CuBS2(101) (I-42d)/Bi4Ge3O12(110) (I-43d) stack / r2SCAN+rVV10 with HSE06 band edges (remark: this method missed its lab check) / ΔEc (film relative to the substrate): -0.18 eV
FeTa2S6 (Cm) / HSE06+SOC / S_undoped(900 K): -220 μV K⁻¹
YFe5B2 (Immm) / r2SCAN+SOC / magneto-crystalline anisotropy energy density K_MCA: 0.074 MJ/m³ / E_MAE: 0.0087 meV per magnetic atom / μ₀H_K: 0.14 T / magnetic hardness parameter √(K/(μ₀M_s²)): 0.23 / upper bound on (BH)_max: 131 kJ/m³
Hf3MnIr2 (Cmmm) / r2SCAN meta-GGA / magnitude of the Ir quadrupole coupling constant: 175 MHz / highest nuclear quadrupole resonance frequency of iridium: 87.7 MHz
Cu2ZrTe2Se (C2/m), electrons / HSE06+SOC / thermoelectric power at 300 K and a carrier density of 1e+21 cm⁻³: -15 μV K⁻¹
Ag6W3O8(TeO3)4 (C2/c), W_i defect, in equilibrium with the competing phases the host would decompose into / r2SCAN with HSE06 band edges / energy of formation for net charge +6 with the electron chemical potential at the VBM: -3.91 eV / energy of formation for net charge +5 with the electron chemical potential at the VBM: -1.73 eV / energy of formation for net charge +4 with the electron chemical potential at the VBM: 0.47 eV / energy of formation for net charge +3 with the electron chemical potential at the VBM: 2.72 eV / energy of formation for net charge +1 with the electron chemical potential at the VBM: 5.84 eV / energy of formation for net charge 0 with the electron chemical potential at the VBM: 8.09 eV
Sr2BiScO6 (P2_1/c), Bi_Sc defect / r2SCAN with HSE06 band edges (remark: further charges may be stable) / zero-phonon line (ZPL) for hole capture at q = 0: 2.21 eV / lattice relaxation energy for hole capture by the 0 charge state: 0.57 eV / mean phonon energy Eph for capture of a hole by the 0 charge state: 71 meV / free-to-bound emission peak (radiative hole capture, initial q = 0): 1.64 eV / FWHM at 300 K of the luminescence from hole capture by a centre of charge 0: 0.51 eV
La4Co3O9 (Pnma) / r2SCAN meta-GGA / spin-wave velocity along the slowest direction: 2.4 km s⁻¹